Computed values

With r2SCAN meta-GGA, we obtain for ScRuB$_{4}$ [Pbam, No. 55] a Sc-3d N(E$_{F}$) per eV per Sc atom of 0.19, a Ru-4d N(E$_{F}$) per eV per Ru atom of 0.41 and a B-2p N(E$_{F}$) per eV per B atom of 0.079.
Calculations on RhBi$_{4}$Te [C2/c, No. 15] with r2SCAN+rVV10 yield a Rh-4d N(E$_{F}$) per eV per Rh atom of 0.49, a Bi-6s N(E$_{F}$) per eV per Bi atom of 0.018, a Bi-6p N(E$_{F}$) per eV per Bi atom of 0.35, a Te-5s N(E$_{F}$) per eV per Te atom of 0.027 and a Te-5p N(E$_{F}$) per eV per Te atom of 0.32.
With r2SCAN meta-GGA, we obtain for LiMgHf$_{2}$Rh$_{4}$ [R$\bar{3}$m, No. 166] a Hf-5d N(E$_{F}$) per eV per Hf atom of 0.52 and a Rh-4d N(E$_{F}$) per eV per Rh atom of 0.15.
Calculations on C$_{18}$H$_{16}$BrS$_{8}$ [P$\bar{1}$, No. 2] with r2SCAN+rVV10 yield a C-2p N(E$_{F}$) per eV per C atom of 0.097, a H-1s N(E$_{F}$) per eV per H atom of 0.004, a S-3p N(E$_{F}$) per eV per S atom of 0.37 and a Br-4p N(E$_{F}$) per eV per Br atom of 0.006.